DFT results

According to DFT-PBEsol, monoclinic Mg$_{2}$Nb$_{2}$O$_{7}$ (C2/m, No. 12) has a formation energy of -2.74 eV/atom.

At the DFT-PBEsol level, a neutral H interstitial defect in rhombohedral Cu$_{2}$Cr$_{3}$SbSe$_{8}$ (R$\bar{3}$m, No. 166) (28-atom supercell) shows a density of states within about 0.4 eV of the Fermi level of 0.282 states/eV per atom, a spin polarisation near the Fermi level of 31.49 %, a net spin moment of the cell of 16.14 μB and a largest spin moment on one atom of 2.728 μB.

At the TASK level, α-CV$_{2}$(110) surface (film 10.6 angstroms in thickness) shows a work function of 2.23 eV.

At the DFT-HSE06 level, trigonal MgInVCl$_{6}$(11$\bar{2}$0) surface (P312, No. 149) (film 9.5 angstroms in thickness) shows an ionization potential of 7.29 eV.

At the DFT-HSE06 level, tetragonal LaAgOSe(101) surface (P4/nmm, No. 129) (film 11.2 angstroms in thickness) shows an ionization potential of 3.48 eV.

According to DFT-r2SCAN, tetragonal Ag$_{3}$GeS$_{4}$ (I$\bar{4}$2m, No. 121) has a lattice constant a of 5.657 Å and a lattice constant c of 11.18 Å.

According to DFT-PBEsol, orthorhombic CoFe(010) surface (Cmme, No. 67) (film 4.0 angstroms in thickness) has a spin polarisation near the Fermi level of -64.50 % and a largest spin moment on one atom of 2.725 μB.

According to DFT-PBEsol, tetragonal CeNiGa$_{6}$ (P4/mmm, No. 123) has a density of states within about 0.4 eV of the Fermi level of 1.419 states/eV per atom.

According to OFR2, monoclinic ordered Ta$_{0.75}$Nb$_{0.25}$NO (C2, No. 5) has a theoretical band gap of 1.40 eV.

At the DFT-HSE06 level, a neutral Ba vacancy in cubic Ba$_{2}$YHfO$_{6}$ (Fm$\bar{3}$m, No. 225) (40-atom host supercell, chemical potentials taken from the elemental phases) (remark: doubtful: it includes the strain energy of another functional's geometry) shows a formation energy of 10.21 eV.

At the r²SCAN+rVV10 level, rhombohedral MgAg$_{4}$Al$_{2}$(0001) surface (R$\bar{3}$m, No. 166) (film 20.8 angstroms in thickness) (remark: doubtful: it includes the strain energy of another functional's geometry) shows a surface energy of 0.95 J/m2.

At the PET-OMAD-S (machine-learned potential) level, a neutral P vacancy (site 3 of 3) in monoclinic ordered InP$_{0.6}$As$_{0.2}$Sb$_{0.2}$ (Cm, No. 8) (30-atom host supercell, chemical potentials taken from the elemental phases) shows a formation energy of 2.25 eV.

At the DFT-r2SCAN level, Mg replacing Li (site 3 of 3) in monoclinic Li$_{3}$TaO$_{4}$ (lithium orthotantalate) (P2/c, No. 13) (on 1 of 12 sublattice sites) shows a net spin moment of the cell of 0.999 μB and a largest spin moment on one atom of 0.337 μB.

At the DFT-HSE06 level, monoclinic ordered Cs$_{2}$SnBr$_{1.5}$Cl$_{0.5}$I$_{2}$ (C2/m, No. 12) shows a volume of 46.6 Å³/atom.

According to rVV10, a sheet of As2O3 (C2) (2 layers) has a theoretical smallest direct gap of 3.955 eV. In the lab, bulk As2O3 (monoclinic, P21/c) shows a band gap of 4.0 eV.

At the DFT-PBEsol level, hexagonal Zr$_{3}$Ir$_{2}$RhGa$_{3}$(10$\bar{1}$0) surface (P$\bar{6}$2m, No. 189) (film 12.4 angstroms in thickness) shows a surface energy of 2.27 J/m2.

At the BEEF-vdW level, the (010) surface of NiWO4 (P21/c) (7.0 Å film) shows an ionization potential of 7.16 eV.

According to DFT-PBEsol, tetragonal Hf$_{4}$Zr$_{8}$AgAu$_{3}$ (I4/mmm, No. 139) has a density of states within about 0.4 eV of the Fermi level of 0.828 states/eV per atom and an energy of mixing from HfZr2Ag and HfZr2Au in the P4/mmm structure of -1.246 meV/atom.

According to DFT-HSE06, orthorhombic SrCaMgP$_{2}$ (Cmc2$_{1}$, No. 36) has a formation energy of -1.19 eV/atom.

According to DFT-PBEsol, a neutral Mo vacancy (site 3 of 3) in monoclinic TaW$_{3}$Mo$_{3}$N$_{7}$ (Cm, No. 8) (42-atom supercell) has a density of states within about 0.4 eV of the Fermi level of 0.406 states/eV per atom.

According to optB88-vdW, monoclinic BaAgI$_{3}$ (C2/m, No. 12) has an electron effective mass of 0.29 m_e.

At the r²SCAN+rVV10 level, Li on a lattice site (site 2 of 2) in trigonal S (sulfur) (P3$_{2}$, No. 145) (on 1 of 27 sublattice sites) shows a net spin moment of the cell of 1 μB and a largest spin moment on one atom of 0.193 μB.

According to r²SCAN+SOC, As replacing Te (site 1 of 7) in triclinic HgZn$_{6}$Te$_{7}$ (P1, No. 1) (on 1 of 14 sublattice sites) has a theoretical widest gap near the Fermi level of 1.070 eV and a theoretical gap between filled and empty levels of 0.000 eV.

At the DFT-HSE06 level, W replacing Cr in tetragonal Hf$_{2}$CrSi$_{2}$ (P4/mbm, No. 127) (on 1 of 6 sublattice sites) shows a density of states within about 0.4 eV of the Fermi level of 0.298 states/eV per atom.